| Formula | Symmetry | System | Functional | Remark | Result |
|---|---|---|---|---|---|
| Na$_2$MnP$_2$O$_7$ (sodium manganese pyrophosphate) | P$\bar{1}$, triclinic | (100) slab, top layer O, then MnO | r2SCAN+U | - | empty surface states below conduction bottom 0.73 eV; tensile surface stress averaged over directions 1.0 N/m |
| Ge$_2$O$_6$Si | C2/c, monoclinic | point defect $\mathrm{Al_{Si}}$ | DD-RSH-CAM | further charges may be stable | transition level above valence band (0/-1) 3.52 eV; transition level below conduction band (0/-1) 5.51 eV |
| Ir2B3 | P63/mmc | (10-11) surface, ending in B over B and IrB | r2SCAN | - | outer atoms move out from slab middle (B) -0.27 Å |
| β-gallium oxide | C2/m, monoclinic | $\mathrm{S_{O}}$-$\mathrm{Cl_{O}}$ | HSE06 | - | binding energy (positive if they attract) (Cl_O(+1) + S_O(+2) → Cl_O–S_O(+3)) -0.42 eV; binding energy (positive if they attract) (Cl_O(+1) + S_O(0) → Cl_O–S_O(+1)) 0.01 eV |